Simulation summary

When a nitrogen-for-oxygen substitution (next to 2 Ge and 1 Si) in ordered Ge₀.₅Si₀.₅O₂ (space group P-42₁m, tetragonal) (with 3.12% nitrogen) is calculated with PBEsol, the lattice parameter a is 4.309 Å, the unit-cell edge length c is 5.592 Å, the avg. dopant–NN distance (3 neighbors) is 1.864 Å and the ΔV/V (per-atom volumes) is 0.413 %.
When TiTaSi4 (space group P21/m) is calculated with PBE, the lattice parameter a is 7.130 Å, the lattice constant b is 3.597 Å, the unit-cell edge length c is 7.131 Å, the ρ_calc is 6.398 g/cm3, the average nearest-neighbour interatomic distance is 2.520 Å and the β (conventional cell) is 104.4 °.
We ran PBE on a silicon-for-gallium substitution (site 1 of 5) in InGa₅N₆ (space group P3m1, trigonal) (with 6.67% silicon) and found that its lattice parameter a is 3.265 Å, its unit-cell edge length c is 16.11 Å, its avg. dopant–NN distance (4 neighbors) is 1.806 Å and its ΔV/V (per-atom volumes) is -0.287 %.
When an antimony-for-selenium substitution (next to 3 In) in ordered In₀.₅Ga₀.₅Se (space group R3m, rhombohedral) (with 12.5% antimony) is calculated with PBE+D3(BJ), the lattice parameter a is 3.915 Å, the unit-cell edge length c is 24.37 Å, the avg. dopant–NN distance (3 neighbors) is 2.803 Å and the ΔV/V (per-atom volumes) is 1.223 %.
When L12 MnNi3 (space group Pm-3m) is calculated with PBEsol, the lattice parameter a is 3.504 Å, the ρ_calc is 8.920 g/cm3, the average nearest-neighbour interatomic distance is 2.477 Å and the shortest nearest-neighbor distance is 2.477 Å. Experiment gives MnNi3 (Pm-3m) a = 3.593 Å (L1_2).
When ordered Zr₀.₅Ti₀.₅Si (space group Pmn2₁, orthorhombic) is calculated with PBE, the lattice parameter a is 3.728 Å, the lattice constant b is 6.772 Å, the unit-cell edge length c is 5.183 Å, the ρ_calc is 4.956 g/cm3, the average nearest-neighbour interatomic distance is 2.545 Å and the shortest nearest-neighbor distance is 2.443 Å.
We ran PBE on a silicon-for-phosphorus substitution in InGaPSb (space group P3m1, trigonal) (at a (0001) biaxial strain of +2% (ordered structure's axes), site fraction 1/9) and found that its lattice parameter a is 4.359 Å, its unit-cell edge length c is 7.144 Å, its avg. dopant–NN distance (4 neighbors) is 2.571 Å and its ΔV/V (per-atom volumes) is 0.562 %.
When a chlorine-for-selenium substitution (site 2 of 3) in ordered GaTe₀.₂₅Se₀.₇₅ (space group P3m1, trigonal) (sublattice concentration 1/12) is calculated with PBE+D3(BJ), the lattice parameter a is 3.871 Å, the unit-cell edge length c is 16.06 Å, the avg. dopant–NN distance (3 neighbors) is 2.587 Å and the ΔV/V (per-atom volumes) is 0.115 %.